Q: What does LC-ωPBE-D3(BJ)/SMD//B3LYP-D4 give for the aqueous cleavage of the Si-Si bond of Si(SiH3)F2-SiH3 (a cluster model of silicon) by HF2⁻ (2 further explicit waters, etchant at 1 mol/L, associative path) (remark: this method missed its lab check)?
A: The Gibbs free energy barrier at 25 °C (largest rise from the reactants or any preceding minimum) is 77.6 kJ mol⁻¹ and the decadic logarithm of the Eyring–Polanyi rate per bond in s⁻¹ at 25 °C with etchant at 1 mol dm⁻³ is -0.8.

Task: estimate the LC-ωPBE-D3(BJ)/SMD//B3LYP-D4 result for aqueous-phase scission of the aluminum–arsenic bond in AlCl₂(H₂O)-AsH₂ (a molecular model for AlAs) by HF (1 M etchant, +3 explicit H2O, direct reaction, no adduct formed) (remark: this method missed its lab check; the metal has fewer neighbors than in many solids, so may react far more easily than its film; the metal may hold too few waters; ωB97M-V's barriers on metals are below measured ones).
Answer: Gibbs free energy barrier at 25 °C (largest rise from the reactants or any preceding minimum) 64.5 kJ mol⁻¹ and decadic logarithm of the Eyring–Polanyi rate per bond in s⁻¹ at 25 °C with etchant at 1 mol dm⁻³ 1.5

Q: What does ωB97M-V/SMD//B3LYP-D4 give for the Si–Si bond of the Si cluster SiF₃–SiH₃ oxidized by aqueous CH3C(O)OOH in the presence of HF (microsolvated by 3 additional waters, 1 M etchant with its components preassociated, oxidation via a stepwise route) (remark: this method missed its lab check)?
A: The Gibbs free energy barrier at 25 °C (largest rise from the reactants or any preceding minimum) is 50.8 kJ mol⁻¹ and the base-10 logarithm of the per-bond Eyring rate in s⁻¹ at 25 °C and a pre-associated etchant concentration of 1 mol L⁻¹ is 3.9.

Q: What does r²SCAN-D4/SMD//B3LYP-D4 give for the aqueous cleavage of the Si-C bond of Si(OH)3-CH3 (a cluster model of a low-k organosilicate) by water (no further explicit waters, etchant at 1 mol/L, an alternative to the lowest path found, dissociative path) (remark: this method missed its lab check)?
A: The Gibbs free energy barrier at 25 °C (largest rise from the reactants or any preceding minimum) is 203.3 kJ mol⁻¹.

Q: What does r²SCAN-D4/SMD//B3LYP-D4 give for the aqueous cleavage of the Zr-O bond of Zr(OH)3-OZr(OH)3 (a cluster model of ZrO2) by acid hydrolysis with H3O⁺ (2 further explicit waters, etchant at 1 mol/L, hydrolysis) (remark: this method missed its lab check; the metal has fewer neighbors than in many solids, so may react far more easily than its film; the metal may hold too few waters; ωB97M-V's barriers on metals are below measured ones; forms with a further bridge, which can be much lower, were left out)?
A: The Gibbs free energy barrier at 25 °C (largest rise from the reactants or any preceding minimum) is 42.7 kJ mol⁻¹ and the decadic logarithm of the Eyring–Polanyi rate per bond in s⁻¹ at 25 °C with etchant at 1 mol dm⁻³ is 5.3.

Task: estimate the LC-ωPBE-D3(BJ)/SMD//B3LYP-D4 result for aqueous-phase scission of the tin–oxygen bond in Sn(OH)₃-OSn(OH)₃ (a molecular model for SnO₂) by H₃PO₄ (+1 explicit H₂O, etchant 1 mol/L, metal coordinates the incoming group first) (remark: this method missed its lab check; rough, as its top isn't a saddle; the metal has fewer neighbors than in many solids, so may react far more easily than its film; the metal may hold too few waters; ωB97M-V's barriers on metals are below measured ones; forms with a further bridge, which can be much lower, were left out).
Answer: effective activation Gibbs energy at 25 °C (maximum rise above the lowest preceding minimum, reactants and off-path minima included) 44.8 kJ mol⁻¹ and decadic logarithm of the Eyring–Polanyi rate per bond in s⁻¹ at 25 °C with etchant at 1 mol dm⁻³ 4.9

Q: What does PBE0-D3(BJ)/SMD//B3LYP-D4 give for Si–O bond scission in Si(CH₃)₃-OH, a molecular model of low-k organosilicate glass, via acidic hydrolysis with H₃O⁺ in water (1 M etchant, +3 explicit H2O, direct reaction, no adduct formed) (remark: this method missed its lab check; a lower path may exist; probably too high, as the hydronium must stay beside the bond)?
A: The Gibbs free energy barrier at 25 °C (largest rise from the reactants or any preceding minimum) is 73.1 kJ mol⁻¹ and the decadic logarithm of the Eyring–Polanyi rate per bond in s⁻¹ at 25 °C with etchant at 1 mol dm⁻³ is 0.0.

Task: estimate the PBE0-D3(BJ)/SMD//B3LYP-D4 result for the aqueous cleavage of the Si-O bond of Si(C(CH3)3)(CH3)2-OSiH3 (a cluster model of a silylated oxide or low-k film) by F⁻ (1 M etchant, 3 more waters treated explicitly, associative channel) (remark: this method missed its lab check).
Answer: Gibbs free energy barrier at 25 °C (largest rise from the reactants or any preceding minimum) 116.1 kJ mol⁻¹ and decadic logarithm of the Eyring–Polanyi rate per bond in s⁻¹ at 25 °C with etchant at 1 mol dm⁻³ -7.6